Relaxed structures from a DFT study of interstitial O near the interface of Hf0.5Zr0.5O2/SiO2 on Si(001)

They can include metastable forms and reference structures, such as a clean host or a free molecule. Learned potentials proposed many of the starting structures, and made any amorphous part.

A periodic cell (H4Hf17O131Si122Zr16), relaxed in r2SCAN:
290
Lattice="10.8885 0 0 0 10.8885 0 1.0861 -0.355 38.0228" pbc="T T T"
O 2.861 2.733 0.183
O 8.329 8.133 0.209
Si 9.473 9.289 0.279
Si 1.597 1.73 0.443
Si 4.029 3.865 0.373
Si 2.019 7.063 0.379
Si 4.118 9.406 0.439
Si 7.215 6.985 0.496
Si 7.519 1.814 0.605
Si 9.19 3.59 0.625
Si 2.837 0.059 1.641
Si 0.253 8.158 1.55
Si 8.493 0.031 1.74
Si 5.684 2.788 1.701
Si 8.315 5.4 1.809
Si 3.018 5.485 1.76
Si 5.646 8.203 1.753
Si 0.107 2.772 1.872
Si 4.276 1.383 3.01
Si 9.793 6.807 3.01
Si 1.537 9.536 3.017
Si 1.558 4.167 3.098
Si 4.352 6.822 3.15
Si 7.041 9.581 3.065
Si 9.792 1.306 3.218
Si 6.941 4.121 3.186
Si 5.637 0.031 4.408
Si 2.933 2.75 4.4
Si 2.92 8.201 4.409
Si 8.412 8.176 4.386
Si 8.358 2.718 4.464
Si 0.213 5.501 4.463
Si 0.265 10.845 4.512
Si 5.652 5.481 4.556
Si 1.612 1.381 5.81
Si 6.987 1.373 5.802
Si 4.257 4.092 5.822
Si 9.738 4.102 5.801
Si 7.065 6.849 5.825
Si 1.574 6.854 5.801
Si 9.741 9.508 5.814
Si 4.291 9.552 5.789
Si 8.368 0.006 7.133
Si 2.957 0.028 7.182
Si 0.22 2.737 7.154
Si 5.641 2.739 7.157
Si 2.915 5.481 7.155
Si 8.396 5.46 7.186
Si 0.211 8.168 7.182
Si 5.668 8.2 7.16
Si 4.32 1.389 8.545
Si 9.721 1.369 8.497
Si 1.567 4.124 8.513
Si 7.002 4.092 8.519
Si 4.299 6.817 8.513
Si 1.574 9.537 8.52
Si 7.033 9.557 8.525
Si 9.749 6.817 8.558
Si 5.699 0.034 9.889
Si 11.06 -0.013 9.851
Si 8.35 2.715 9.871
Si 2.959 2.793 9.858
Si 5.652 5.453 9.884
Si 11.102 5.451 9.905
Si 2.954 8.188 9.877
Si 8.372 8.186 9.899
Si 1.566 1.389 11.095
Si 9.686 4.092 11.216
Si 1.588 6.828 11.239
Si 6.993 6.824 11.243
Si 4.357 9.544 11.217
Si 7.031 1.367 11.309
Si 4.321 4.112 11.296
Si 9.709 9.545 11.29
Si 2.971 0.093 12.422
Si 11.062 2.663 12.453
Si 2.967 5.521 12.626
Si 8.343 5.469 12.596
Si 11.112 8.181 12.601
Si 8.332 -0.03 12.719
Si 5.681 2.736 12.681
Si 5.683 8.189 12.651
Si 1.53 4.047 13.731
Si 1.673 9.615 13.765
Si 4.283 1.316 13.954
Si 9.787 1.333 13.951
Si 9.735 6.822 13.955
Si 7.017 4.129 14.052
Si 4.257 6.923 14.067
Si 7.001 9.491 14.177
Si 2.625 2.522 15.083
Si 10.942 5.191 15.096
Si 0.561 0.19 15.184
Si 8.732 2.978 15.212
Si 3.281 8.774 15.239
Si 5.851 5.771 15.334
Si 5.094 10.405 15.267
Si 8.238 7.855 15.478
O 1.57 1.396 15.634
O 9.85 4.091 15.705
O 7.059 6.772 15.791
H 0.85 5.821 16.172
O 3.061 3.344 16.416
O 8.171 2.203 16.538
O 11.198 10.246 16.58
H 5.368 -0.051 16.668
O 5.106 5.414 16.739
O 2.485 8.639 16.7
O 8.909 8.12 16.961
Si 1.282 9.356 17.548
O 6.468 3.563 17.924
Si 7.853 2.731 18.035
Si 2.582 3.392 17.962
O 10.015 5.925 17.983
O 1.058 3.987 18.07
Si 5.301 4.66 18.146
Si 9.779 7.516 18.202
O 11.223 8.245 18.241
O 9.219 3.486 18.525
O 2.662 1.904 18.564
Si 10.496 4.512 18.641
O 3.813 4.218 18.654
O 1.972 10.258 18.698
O 7.451 1.512 18.988
O 5.922 5.595 19.314
Si 2.062 0.763 19.521
O 8.995 7.753 19.63
O 11.447 1.268 19.896
O 6.651 10.089 19.993
O 10.742 4.779 20.209
Si 7.527 0.554 20.274
O 9.122 0.254 20.458
Si 6.375 5.211 20.825
O 2.938 0.59 20.863
Si 10.387 1.032 21.068
O 7.828 4.566 21.078
Si 9.201 8.017 21.223
Hf 5.994 8.808 21.322
O 5.29 4.159 21.457
O 6.367 6.683 21.527
O 10.391 8.971 21.558
O 7.079 1.228 21.663
O 3.271 5.755 21.719
Zr 9.73 4.485 21.822
O 10.035 2.422 21.897
O 4.14 8.239 21.922
O 7.864 8.604 22.047
O 9.339 6.617 22.083
O 2.844 3.148 22.171
Si 3.899 4.352 22.224
O 1.543 7.667 22.197
O 11.048 0.296 22.357
Si 3.018 7.182 22.417
O 5.423 10.266 22.602
Hf 3.126 1.042 22.773
Zr 0.681 9.227 23.145
O 11.31 4.818 23.162
O 2.575 9.968 23.284
Zr 7.595 6.652 23.365
O 4.882 1.926 23.54
Hf 6.593 0.857 23.553
O 1.602 1.829 23.771
O 6.463 5.016 23.828
O 3.857 4.557 23.893
Hf 10.441 1.557 23.973
O 8.426 1.976 24.019
O 8.868 4.89 23.954
O 3.349 7.197 24.09
O 5.881 7.623 24.09
Hf 1.84 3.841 24.204
Zr 4.43 9.208 24.157
O 11.492 7.843 24.728
Zr 10.447 6.03 24.779
O 8.763 7.482 24.811
O 10.631 10.642 24.78
O 6.242 10.161 24.924
Zr 7.522 3.626 25.049
Hf 5.042 5.93 25.014
O 3.698 0.325 25.082
O 10.988 3.1 25.287
O 6.557 1.709 25.519
O 1.413 5.487 25.503
Zr 4.518 2.247 25.666
O 2.686 3.043 25.957
O 5.59 4.036 25.962
Hf 2.161 7.33 26.078
O 3.721 8.783 26.096
O 6.751 6.252 26.309
O 3.789 6.06 26.564
O 8.631 9.773 26.558
O 9.803 5.989 26.66
Hf 8.329 7.59 26.811
Hf 10.534 10.46 26.834
Zr 6.804 10.581 26.815
O 1.462 0.806 26.899
O 1.274 9.142 26.926
O 8.005 3.753 26.953
Zr 3.024 10.498 26.965
O 9.953 1.494 27.101
Hf 0.925 2.744 27.202
O 4.684 0.975 27.331
O 6.593 8.696 27.561
Zr 6.503 4.949 27.92
O 1.899 6.891 28.113
O 9.965 7.93 28.09
O 7.307 1.136 28.152
O 10.385 3.932 28.273
Hf 8.872 2.515 28.435
O 2.221 3.775 28.417
O 4.87 3.747 28.47
Zr 3.368 5.466 28.56
O 8.02 6.202 28.607
Hf 9.951 5.872 28.827
O 5.224 6.406 28.902
O 10.583 10.355 28.926
O 2.669 9.775 28.986
Zr 5.589 1.911 29.083
Zr 11.689 8.533 29.062
O 0.929 1.863 29.432
O 7.258 3.467 29.437
Hf 5.84 8.295 29.419
O 5.34 10.334 29.371
O 3.783 1.521 29.968
O 11.059 6.937 30.208
O 9.261 1.902 30.338
Hf 2.359 2.947 30.297
O 2.977 5.073 30.472
O 7.437 8.309 30.455
Hf 3.688 10.366 30.526
Zr 10.885 0.501 30.67
O 9.514 4.685 30.823
O 4.491 8.498 30.95
O 6.269 1.427 31
O 11.724 9.387 30.993
O 5.76 2.732 31.466
Zr 7.928 3.218 31.463
O 1.994 0.901 31.682
O 1.028 3.741 31.677
Si 10.555 4.534 32.039
Si 7.721 8.493 32.032
O 7.1 4.964 32.153
Hf 11.149 7.902 32.247
O 3.416 3.384 32.267
O 2.405 7.268 32.314
O 9.171 7.918 32.325
O 9.878 0.193 32.409
O 7.469 10.038 32.425
Zr 2.467 5.238 32.535
O 11.206 5.849 32.714
O 3.275 9.877 32.721
Si 4.724 2.678 32.811
O 6.521 7.649 32.832
O 7.841 1.825 32.871
O 4.767 5.989 33.025
Hf 4.095 7.976 33.013
Si 8.408 0.325 33.066
Si 2.774 0.49 33.069
O 4.29 1.158 33.088
O 9.801 3.614 33.173
Si 6.418 5.987 33.164
O 11.226 8.764 34.031
O 5.41 3.425 34.06
O 1.958 0.785 34.403
O 2.451 5.263 34.502
O 7.233 5.89 34.578
O 8.256 0.1 34.685
Si 10.012 3.465 34.83
O 3.446 7.671 34.88
O 11.536 2.893 35.175
O 9.297 7.502 35.34
O 8.83 2.544 35.403
O 9.675 4.947 35.376
Si 1.968 1.949 35.548
O 3.494 2.559 35.479
Si 2.48 6.515 35.527
Si 10.786 8.186 35.464
Si 5.113 2.849 35.576
Si 8.522 6.095 35.557
Si 7.829 1.291 35.691
O 6.217 1.639 35.67
O 11.866 7.042 35.839
O 10.822 9.268 36.708
O 5.441 3.861 36.802
O 1.877 1.255 37.013
O 2.915 5.929 36.983
O 7.891 6.025 37.055
O 8.163 0.809 37.187
H 10.763 3.651 37.317
H 5.851 9.63 37.253
O 4.121 7.918 37.983

A periodic cell (H4Hf17O131Si122Zr16, charge -1, net moment 1 μB), relaxed in r2SCAN:
290
Lattice="10.8885 0 0 0 10.8885 0 1.0861 -0.355 38.0228" pbc="T T T"
O 2.835 2.745 0.217
Si 4.007 3.877 0.279
Si 2.007 7.059 0.326
O 8.309 8.13 0.296
Si 9.45 9.284 0.272
Si 1.57 1.733 0.381
Si 4.116 9.412 0.411
Si 7.499 1.817 0.537
Si 7.205 6.961 0.502
Si 9.182 3.595 0.579
Si 0.248 8.153 1.545
Si 2.826 0.069 1.614
Si 8.467 0.045 1.724
Si 5.669 2.802 1.657
Si 3.008 5.483 1.728
Si 5.63 8.201 1.749
Si 0.087 2.768 1.845
Si 8.319 5.382 1.817
Si 4.268 1.394 2.971
Si 9.791 6.804 2.997
Si 1.531 9.541 2.993
Si 7.028 9.583 3.045
Si 1.548 4.163 3.059
Si 4.329 6.819 3.128
Si 9.771 1.312 3.197
Si 6.923 4.111 3.167
Si 5.624 0.04 4.391
Si 2.923 2.751 4.382
Si 2.907 8.205 4.401
Si 8.403 8.177 4.375
Si 0.252 -0.042 4.493
Si 8.343 2.718 4.462
Si 0.21 5.494 4.452
Si 5.637 5.48 4.539
Si 1.6 1.383 5.79
Si 6.975 1.369 5.793
Si 4.246 4.093 5.806
Si 9.729 4.103 5.788
Si 7.052 6.848 5.807
Si 1.565 6.852 5.789
Si 9.734 9.509 5.799
Si 4.282 9.557 5.771
Si 8.36 0.004 7.13
Si 0.211 2.737 7.148
Si 2.945 0.031 7.173
Si 5.63 2.74 7.153
Si 2.908 5.481 7.151
Si 8.385 5.462 7.178
Si 5.659 8.202 7.151
Si 11.09 8.168 7.176
Si 4.308 1.39 8.537
Si 9.713 1.37 8.49
Si 1.559 4.124 8.506
Si 6.994 4.093 8.511
Si 4.293 6.819 8.505
Si 9.739 6.818 8.55
Si 1.566 9.538 8.51
Si 7.026 9.553 8.519
Si 5.691 0.035 9.886
Si 11.053 -0.013 9.85
Si 8.343 2.717 9.872
Si 2.95 2.794 9.86
Si 5.646 5.456 9.885
Si 11.093 5.451 9.904
Si 2.948 8.191 9.874
Si 8.364 8.183 9.902
Si 1.557 1.389 11.094
Si 9.678 4.094 11.216
Si 1.582 6.83 11.232
Si 6.989 6.82 11.248
Si 4.354 9.543 11.213
Si 7.023 1.368 11.307
Si 4.315 4.113 11.295
Si 9.702 9.545 11.287
Si 2.968 0.096 12.425
Si 11.052 2.663 12.462
Si 2.961 5.526 12.628
Si 8.336 5.463 12.615
Si 11.107 8.178 12.603
Si 8.325 -0.031 12.722
Si 5.678 2.74 12.688
Si 5.68 8.191 12.658
Si 1.521 4.055 13.728
Si 1.672 9.612 13.757
Si 4.277 1.321 13.956
Si 9.778 1.329 13.954
Si 9.732 6.823 13.961
Si 7.011 4.12 14.071
Si 4.254 6.926 14.067
Si 7.001 9.49 14.182
Si 2.62 2.538 15.094
Si 10.939 5.192 15.114
Si 0.558 0.184 15.189
Si 3.28 8.782 15.245
Si 8.721 2.956 15.252
Si 5.097 10.414 15.271
Si 5.842 5.77 15.357
Si 8.248 7.859 15.504
O 1.562 1.401 15.598
O 9.844 4.083 15.677
O 7.061 6.775 15.76
H 0.854 5.827 16.176
O 3.043 3.371 16.406
O 8.181 2.171 16.564
O 11.203 10.235 16.564
H 5.378 -0.039 16.667
O 5.09 5.432 16.744
O 2.488 8.65 16.686
O 8.917 8.126 16.965
Si 1.292 9.363 17.566
O 6.47 3.572 17.841
Si 2.571 3.412 17.972
O 1.051 4.019 18.039
O 10.007 5.933 17.961
Si 7.844 2.734 18.071
Si 5.317 4.667 18.163
Si 9.786 7.52 18.233
O 11.241 8.232 18.211
O 2.629 1.911 18.52
O 9.222 3.501 18.49
O 3.822 4.218 18.64
Si 10.492 4.531 18.665
O 1.982 10.284 18.676
O 7.407 1.552 19.04
O 5.973 5.596 19.289
Si 2.064 0.784 19.534
O 9.028 7.795 19.638
O 11.443 1.261 19.891
O 6.629 10.115 20.047
O 10.761 4.803 20.206
Si 7.504 0.574 20.338
O 9.111 0.294 20.446
O 2.979 0.631 20.831
Si 6.428 5.259 20.829
O 7.869 4.574 21.028
Si 10.379 1.051 21.082
Si 9.237 8.067 21.251
O 5.314 4.223 21.428
Hf 5.971 8.866 21.439
O 6.442 6.738 21.486
O 4.114 8.238 21.541
O 3.249 5.796 21.63
O 10.444 9.006 21.556
O 7.069 1.244 21.721
O 10.042 2.454 21.877
Zr 9.754 4.512 21.864
O 2.909 3.177 22.131
O 9.376 6.644 22.067
O 7.919 8.654 22.07
Si 3.91 4.429 22.182
O 1.588 7.752 22.175
Si 3.078 7.26 22.305
O 11.039 0.319 22.363
O 5.312 10.35 22.663
Hf 3.228 1.105 22.753
O 11.355 4.808 23.15
Zr 0.748 9.272 23.171
O 2.647 10.058 23.339
Zr 7.636 6.747 23.373
Hf 6.559 0.889 23.639
O 1.659 1.835 23.731
O 4.871 1.955 23.661
O 3.862 4.678 23.826
O 6.497 5.115 23.765
O 8.904 4.905 23.927
Hf 10.482 1.577 23.995
O 8.441 1.982 24.032
O 3.451 7.304 23.961
O 5.915 7.746 23.981
Hf 1.925 3.837 24.201
Zr 4.426 9.358 24.357
O 11.545 7.872 24.737
O 10.738 -0.209 24.8
Zr 10.491 6.042 24.768
O 8.833 7.508 24.804
Hf 5.057 6.016 24.94
Zr 7.529 3.649 24.992
O 6.344 10.169 24.956
O 11.053 3.098 25.27
O 3.849 0.27 25.387
O 1.453 5.487 25.476
O 6.578 1.722 25.599
O 5.639 4.093 25.835
O 2.742 3.05 25.934
Zr 4.594 2.248 26.099
Hf 2.147 7.31 26.139
O 3.689 8.683 26.124
O 6.75 6.313 26.263
O 3.803 6.04 26.526
O 8.746 9.787 26.534
O 9.87 6.013 26.642
Hf 8.386 7.61 26.816
O 8.058 3.735 26.892
Hf 10.641 10.507 26.872
Zr 6.928 10.621 26.867
O 1.585 0.789 27.029
O 10.014 1.529 27.082
O 1.31 9.101 27.056
Hf 0.97 2.69 27.188
Zr 3.15 10.322 27.282
O 4.88 0.816 27.579
O 6.779 8.724 27.655
Zr 6.511 4.847 27.785
O 4.932 3.47 28.129
O 7.428 1.151 28.196
O 1.885 6.823 28.154
O 9.957 7.895 28.157
O 10.426 3.97 28.268
O 2.274 3.672 28.414
Hf 8.945 2.53 28.474
Zr 3.325 5.379 28.499
O 8.008 6.157 28.538
O 4.401 9.301 28.628
Hf 9.944 5.872 28.841
O 5.234 6.162 28.896
O 10.448 10.357 28.932
Zr 11.628 8.576 29.157
Zr 5.708 1.818 29.348
Hf 5.811 8.033 29.317
O 2.246 10.107 29.298
O 11.678 1.915 29.446
O 7.283 3.485 29.431
O 3.733 1.519 29.981
O 5.771 0.008 30.161
Hf 2.304 2.868 30.321
O 11.046 6.907 30.277
O 9.179 1.935 30.399
O 2.994 5.026 30.439
Hf 3.906 10.278 30.431
O 7.361 8.162 30.5
Zr 10.843 0.497 30.686
O 9.473 4.721 30.833
O 4.616 8.393 31.01
O 11.421 9.372 31.09
O 5.759 2.767 31.347
Zr 7.849 3.307 31.473
O 1.82 1.054 31.749
O 0.995 3.793 31.671
Si 10.514 4.543 32.04
Si 7.638 8.445 32.042
O 7.111 5.05 32.221
O 3.371 3.373 32.281
O 2.351 7.261 32.294
Hf 11.025 7.842 32.27
O 9.065 7.841 32.434
O 7.444 10.002 32.398
O 9.83 0.274 32.456
Zr 2.449 5.224 32.484
Si 4.773 2.681 32.623
O 3.224 9.908 32.58
O 7.66 1.777 32.761
O 11.142 5.815 32.803
Si 8.328 0.328 33.003
Si 2.755 0.531 32.968
O 4.275 1.179 33.012
O 6.455 7.68 32.959
Hf 4.039 8 32.955
O 4.71 5.992 33.055
O 9.741 3.581 33.151
Si 6.353 6.023 33.22
O 5.396 3.395 33.972
O 11.188 8.731 34.07
O 2.012 0.73 34.391
O 2.398 5.262 34.492
O 8.167 0.104 34.642
O 7.155 5.877 34.662
Si 9.971 3.432 34.783
O 3.394 7.702 34.892
O 11.485 2.841 35.159
O 8.778 2.534 35.392
O 9.637 4.905 35.38
O 9.267 7.465 35.436
Si 1.95 1.923 35.475
O 3.452 2.58 35.489
Si 5.069 2.854 35.461
Si 2.45 6.521 35.483
Si 10.76 8.149 35.479
Si 7.763 1.287 35.635
Si 8.487 6.054 35.562
O 6.159 1.645 35.682
O 11.847 7.036 35.928
O 5.393 3.864 36.731
O 10.778 9.26 36.727
O 1.851 1.255 36.983
O 2.918 5.919 36.959
O 7.894 5.963 37.099
O 8.114 0.801 37.153
H 5.857 9.628 37.232
H 10.784 3.695 37.298
O 4.11 7.926 37.999

A periodic cell (H4Hf17O131Si122Zr16), relaxed in r2SCAN:
290
Lattice="10.8885 0 0 0 10.8885 0 1.0861 -0.355 38.0228" pbc="T T T"
Si 9.473 9.299 0.247
O 2.853 2.746 0.259
Si 4.029 3.873 0.309
Si 2.028 7.053 0.31
O 8.336 8.143 0.298
Si 1.587 1.731 0.385
Si 4.134 9.413 0.4
Si 7.52 1.831 0.528
Si 7.238 6.964 0.479
Si 9.204 3.606 0.569
Si 0.268 8.155 1.541
Si 2.847 0.066 1.621
Si 8.484 0.052 1.721
Si 5.693 2.798 1.685
Si 3.019 5.487 1.744
Si 5.652 8.2 1.737
Si 8.34 5.385 1.82
Si 0.099 2.772 1.85
Si 4.285 1.389 2.979
Si 9.809 6.809 2.992
Si 1.547 9.54 2.993
Si 7.046 9.583 3.035
Si 1.561 4.162 3.063
Si 4.349 6.826 3.125
Si 9.784 1.315 3.198
Si 6.945 4.119 3.175
Si 5.643 0.035 4.398
Si 2.937 2.749 4.392
Si 2.923 8.207 4.408
Si 8.418 8.178 4.379
Si 0.265 -0.042 4.496
Si 8.36 2.721 4.473
Si 0.221 5.495 4.458
Si 5.65 5.483 4.546
Si 1.611 1.38 5.794
Si 6.99 1.368 5.797
Si 4.261 4.093 5.81
Si 9.743 4.105 5.796
Si 7.066 6.849 5.809
Si 1.58 6.85 5.791
Si 9.748 9.508 5.801
Si 4.297 9.557 5.777
Si 8.373 0.001 7.139
Si 2.957 0.029 7.182
Si 0.224 2.735 7.158
Si 5.643 2.738 7.161
Si 2.919 5.478 7.16
Si 8.396 5.461 7.187
Si 0.213 8.166 7.183
Si 5.672 8.2 7.161
Si 4.318 1.389 8.543
Si 9.724 1.367 8.496
Si 1.57 4.12 8.514
Si 7.005 4.09 8.517
Si 4.305 6.816 8.511
Si 1.578 9.536 8.515
Si 7.036 9.552 8.525
Si 9.75 6.817 8.555
Si 5.699 0.032 9.897
Si 11.063 -0.017 9.861
Si 8.353 2.712 9.884
Si 2.959 2.789 9.873
Si 11.102 5.448 9.913
Si 5.654 5.451 9.895
Si 2.957 8.186 9.884
Si 8.373 8.18 9.912
Si 1.567 1.382 11.104
Si 9.689 4.088 11.224
Si 1.591 6.825 11.24
Si 4.361 9.538 11.221
Si 7.03 1.363 11.315
Si 4.323 4.108 11.304
Si 6.996 6.817 11.255
Si 9.711 9.54 11.295
Si 2.972 0.087 12.444
Si 11.064 2.657 12.479
Si 2.966 5.519 12.641
Si 8.342 5.455 12.624
Si 11.113 8.17 12.614
Si 8.331 -0.038 12.732
Si 5.683 2.732 12.701
Si 5.685 8.185 12.669
Si 1.531 4.05 13.745
Si 1.675 9.6 13.772
Si 4.284 1.313 13.97
Si 9.785 1.32 13.962
Si 9.739 6.812 13.966
Si 7.015 4.117 14.077
Si 4.255 6.924 14.076
Si 7.005 9.484 14.189
Si 2.624 2.527 15.116
Si 10.947 5.186 15.131
Si 0.558 0.171 15.211
Si 8.726 2.951 15.259
Si 3.281 8.776 15.27
Si 5.104 10.409 15.29
Si 5.84 5.764 15.372
Si 8.251 7.848 15.506
O 1.563 1.388 15.605
O 9.851 4.075 15.683
O 7.062 6.767 15.766
H 0.862 5.821 16.194
O 3.045 3.337 16.439
O 8.176 2.166 16.562
O 11.209 10.227 16.587
H 5.393 -0.044 16.683
O 2.488 8.641 16.708
O 5.079 5.432 16.754
O 8.927 8.117 16.959
Si 1.291 9.353 17.595
O 6.465 3.574 17.834
Si 2.566 3.385 18.006
O 10.01 5.916 17.957
Si 7.833 2.728 18.069
O 1.044 3.991 18.059
Si 5.305 4.657 18.17
Si 9.781 7.502 18.233
O 11.234 8.221 18.23
O 9.212 3.488 18.497
O 2.639 1.893 18.578
O 3.814 4.211 18.655
Si 10.485 4.515 18.675
O 1.988 10.266 18.707
O 7.38 1.539 19.02
O 5.955 5.581 19.304
Si 2.065 0.76 19.584
O 8.987 7.765 19.62
O 11.44 1.237 19.919
O 6.618 10.095 20.019
O 10.742 4.8 20.215
Si 7.492 0.559 20.314
O 9.099 0.286 20.418
Si 6.404 5.228 20.844
O 2.953 0.589 20.896
O 7.848 4.551 21.041
Si 10.355 1.036 21.09
Si 9.208 8.042 21.229
O 5.293 4.186 21.438
Hf 5.979 8.832 21.401
O 6.414 6.714 21.495
O 10.431 8.972 21.5
O 7.067 1.226 21.7
O 3.264 5.763 21.689
O 4.114 8.238 21.798
O 10.032 2.446 21.878
Zr 9.734 4.495 21.871
O 9.333 6.63 22.056
O 7.895 8.648 22.058
O 2.879 3.142 22.173
Si 3.904 4.373 22.223
O 1.537 7.666 22.196
O 10.966 0.286 22.386
Si 3.023 7.198 22.389
O 5.358 10.314 22.642
Hf 3.175 1.052 22.837
O 11.332 4.82 23.159
Zr 0.679 9.223 23.156
O 2.563 9.967 23.289
Zr 7.619 6.704 23.388
Hf 6.582 0.867 23.617
O 4.897 1.97 23.602
O 1.598 1.824 23.75
O 6.47 5.065 23.766
O 3.851 4.611 23.874
O 8.883 4.913 23.929
Hf 10.441 1.55 24.02
O 8.432 1.982 24.011
O 5.886 7.691 24.007
O 3.378 7.238 24.058
Hf 1.862 3.835 24.214
Zr 4.405 9.247 24.213
O 11.521 7.84 24.732
Zr 10.47 6.03 24.802
O 8.819 7.515 24.794
O 10.641 10.63 24.797
Zr 7.511 3.647 25.011
Hf 5.053 5.966 24.979
O 6.225 10.173 24.971
O 3.695 0.34 25.082
O 11.01 3.114 25.286
O 6.569 1.731 25.537
O 1.441 5.488 25.505
Zr 4.551 2.247 25.802
O 5.602 4.068 25.897
O 2.702 3.049 25.955
Hf 2.174 7.32 26.116
O 3.726 8.785 26.124
O 6.779 6.271 26.216
O 3.819 6.067 26.554
O 8.616 9.786 26.587
O 9.823 6 26.662
Hf 8.343 7.605 26.805
O 1.474 0.798 26.878
O 8.053 3.787 26.878
O 1.263 9.128 26.946
Hf 10.517 10.46 26.856
Zr 6.745 10.572 26.897
Zr 3.019 10.496 27.005
O 9.984 1.507 27.092
Hf 0.942 2.738 27.222
O 4.699 0.907 27.366
O 6.622 8.637 27.564
Zr 6.5 4.917 27.853
O 7.342 1.187 28.053
O 1.931 6.876 28.138
O 9.965 7.926 28.112
O 10.412 3.948 28.253
Hf 8.882 2.539 28.421
O 2.248 3.737 28.444
O 4.882 3.726 28.371
Zr 3.41 5.409 28.562
O 7.987 6.252 28.556
Hf 9.906 5.859 28.854
O 5.248 6.35 28.89
O 10.579 10.355 28.932
O 2.648 9.762 29.004
Zr 11.682 8.521 29.067
Zr 5.722 1.902 29.286
O 7.291 3.56 29.338
O 5.371 10.206 29.299
O 0.988 1.81 29.391
Hf 5.924 8.193 29.417
O 3.849 1.441 30.034
O 11.043 6.926 30.228
O 9.37 1.997 30.315
Hf 2.388 2.874 30.313
O 3.056 5.017 30.499
O 7.492 8.275 30.505
Hf 3.769 10.297 30.484
O 6.923 1.296 30.643
Zr 10.863 0.518 30.664
O 9.426 4.728 30.76
O 4.528 8.406 30.933
O 11.669 9.374 31.006
O 5.562 3.129 31.371
Zr 7.725 3.104 31.424
O 0.952 3.782 31.511
O 1.959 0.914 31.691
Si 10.467 4.514 31.95
Si 7.698 8.477 32.086
Hf 11.112 7.876 32.218
O 7.213 4.962 32.251
O 2.372 7.261 32.306
O 9.759 0.199 32.358
O 3.2 3.322 32.42
O 9.151 7.936 32.439
Zr 2.362 5.21 32.465
O 7.361 9.997 32.505
Si 4.706 2.806 32.673
O 11.131 5.809 32.688
O 3.366 9.905 32.677
O 6.503 7.617 32.867
Si 8.306 0.321 33.043
Si 2.863 0.534 33.005
O 4.354 1.237 33.014
O 7.702 1.821 32.995
O 4.764 5.966 33.039
Hf 4.094 7.936 32.958
O 9.833 3.548 33.133
Si 6.415 5.953 33.183
O 5.362 3.483 34.022
O 11.26 8.727 34.043
O 2.055 0.768 34.38
O 2.376 5.278 34.475
O 8.275 0.072 34.691
O 7.191 5.907 34.652
Si 10.032 3.446 34.759
O 3.442 7.683 34.88
O 11.549 2.87 35.171
O 9.69 4.927 35.336
O 8.881 2.539 35.435
O 9.311 7.483 35.413
Si 1.994 1.943 35.486
O 3.503 2.569 35.547
Si 5.114 2.869 35.489
Si 8.535 6.065 35.529
Si 2.473 6.523 35.473
Si 10.801 8.168 35.453
Si 7.833 1.308 35.611
O 6.227 1.678 35.654
O 11.891 7.072 35.943
O 10.801 9.281 36.707
O 5.437 3.861 36.775
O 2.946 5.91 36.947
O 1.875 1.25 36.988
O 7.955 5.963 37.077
O 8.123 0.824 37.155
H 5.867 9.635 37.22
H 10.815 3.722 37.298
O 4.127 7.925 37.999
